r²SCAN run on wurtz-kesterite ZnLi2GeSe4 finished: Li root mean square displacement (1D RMSD) at 298 K = 0.156 Å, Zn root mean square displacement (1D RMSD) at 298 K = 0.125 Å, Ge root mean square displacement (1D RMSD) at 298 K = 0.103 Å, Se root mean square displacement (1D RMSD) at 298 K = 0.117 Å
r²SCAN run on monoclinic BeCdSe2 [Cm] finished: Cd root mean square displacement (1D RMSD) at 298 K = 0.122 Å, Be root mean square displacement (1D RMSD) at 298 K = 0.108 Å, Se root mean square displacement (1D RMSD) at 298 K = 0.098 Å
r²SCAN+rVV10 run on triclinic GaInZnTe2Se2 [P1] finished: Zn root mean square displacement (1D RMSD) at 298 K = 0.123 Å, In root mean square displacement (1D RMSD) at 298 K = 0.115 Å, Ga root mean square displacement (1D RMSD) at 298 K = 0.117 Å, Te root mean square displacement (1D RMSD) at 298 K = 0.112 Å, Se root mean square displacement (1D RMSD) at 298 K = 0.112 Å
r²SCAN+rVV10 run on rhombohedral In4HgAs4Se [R3m] finished: Hg root mean square displacement (1D RMSD) at 298 K = 0.187 Å, In root mean square displacement (1D RMSD) at 298 K = 0.121 Å, As root mean square displacement (1D RMSD) at 298 K = 0.114 Å, Se root mean square displacement (1D RMSD) at 298 K = 0.138 Å
r²SCAN+U run on triclinic V2TaTiO6 [P1] finished: Ti root mean square displacement (1D RMSD) at 298 K = 0.063 Å, Ta root mean square displacement (1D RMSD) at 298 K = 0.057 Å, V root mean square displacement (1D RMSD) at 298 K = 0.064 Å, O root mean square displacement (1D RMSD) at 298 K = 0.073 Å
r²SCAN+rVV10 run on trigonal GaGeAsS [P3m1] finished: Ga root mean square displacement (1D RMSD) at 298 K = 0.108 Å, Ge root mean square displacement (1D RMSD) at 298 K = 0.106 Å, As root mean square displacement (1D RMSD) at 298 K = 0.106 Å, S root mean square displacement (1D RMSD) at 298 K = 0.107 Å
r²SCAN run on monoclinic ZnMg2O3 [Cc] finished: Mg root mean square displacement (1D RMSD) at 298 K = 0.077 Å, Zn root mean square displacement (1D RMSD) at 298 K = 0.081 Å, O root mean square displacement (1D RMSD) at 298 K = 0.079 Å
r²SCAN+rVV10 run on monoclinic Zn2P2S6 [C2/m] finished: Zn root mean square displacement (1D RMSD) at 298 K = 0.137 Å, P root mean square displacement (1D RMSD) at 298 K = 0.091 Å, S root mean square displacement (1D RMSD) at 298 K = 0.105 Å
r²SCAN+rVV10 run on triclinic Se2F [P1] finished: Se root mean square displacement (1D RMSD) at 298 K = 0.143 Å, F root mean square displacement (1D RMSD) at 298 K = 0.195 Å
r²SCAN run on monoclinic ordered In0.25Al0.75N [Cm] finished: In root mean square displacement (1D RMSD) at 298 K = 0.061 Å, Al root mean square displacement (1D RMSD) at 298 K = 0.059 Å, N root mean square displacement (1D RMSD) at 298 K = 0.062 Å
r²SCAN+rVV10 run on 2H-GaSb finished: Ga root mean square displacement (1D RMSD) at 298 K = 0.111 Å, Sb root mean square displacement (1D RMSD) at 298 K = 0.104 Å
r²SCAN+rVV10 run on tetragonal SnSe2 [I-42d] finished: Sn root mean square displacement (1D RMSD) at 298 K = 0.124 Å, Se root mean square displacement (1D RMSD) at 298 K = 0.146 Å
r²SCAN run on hexagonal RbScSe2O6 [P6_3mc] finished: Rb root mean square displacement (1D RMSD) at 298 K = 0.129 Å, Sc root mean square displacement (1D RMSD) at 298 K = 0.095 Å, Se root mean square displacement (1D RMSD) at 298 K = 0.093 Å, O root mean square displacement (1D RMSD) at 298 K = 0.143 Å
r²SCAN run on hexagonal ZnO [P6_3mc] finished: Zn root mean square displacement (1D RMSD) at 298 K = 0.088 Å, O root mean square displacement (1D RMSD) at 298 K = 0.085 Å
r²SCAN run on CuBeGaSe3 [Cm] finished: Cu root mean square displacement (1D RMSD) at 298 K = 0.118 Å, Be root mean square displacement (1D RMSD) at 298 K = 0.102 Å, Ga root mean square displacement (1D RMSD) at 298 K = 0.093 Å, Se root mean square displacement (1D RMSD) at 298 K = 0.088 Å
r²SCAN run on orthorhombic TaTi3C4 [Cmmm] finished: Ti root mean square displacement (1D RMSD) at 298 K = 0.052 Å, Ta root mean square displacement (1D RMSD) at 298 K = 0.047 Å, C root mean square displacement (1D RMSD) at 298 K = 0.056 Å